{"formula": "AuAl2", "sg": "Fm-3m", "case": "Ta_{Au}", "xc": "r2SCAN", "Ta Bader charge [e]": -1.76, "atomic magnetic moment of tantalum [μ_B]": 0, "defect relaxation volume [Å³]": 7.2, "minimum Ta-Al distance [Å]": 2.65}
{"formula": "OsAl", "sg": "Pm-3m", "case": "Ta migration by the vacancy mechanism, starting from Ta on Os's site and a vacancy of Os, whose lowest pair has Ta moved to Al's site", "xc": "r2SCAN", "Bader charge of Ta in the lowest-energy configuration [e]": 1.35, "m_Ta, lowest-energy state [μ_B]": 0, "ground-state relaxation volume [Å³]": 5.0, "minimum Ta-Os distance in the ground state [Å]": 2.58, "minimum Ta-Al distance in the ground state [Å]": 2.76}
{"formula": "Ru", "sg": "P6_3/mmc", "case": "Ta_{Ru}, 96-atom host supercell", "xc": "r2SCAN", "Ta Bader charge [e]": 1.36, "minimum Ta-Ru distance [Å]": 2.68, "Ta off-site displacement [Å]": 0.00, "CN(Ta)": 12, "defect relaxation volume [Å³]": 4.1, "algebraically smallest principal value of the double-force tensor [eV]": 8.0}
{"formula": "extra Ta atom in FSG dielectric (SiOF) (7% F)", "case": "charge +1 e, most stable site in each amorphous cell, cell-averaged", "xc": "r2SCAN", "remark": "the glass is a bond-switching model", "net Bader charge of Ta [e]": 2.50, "total spin moment of the cell [μ_B]": 0.0}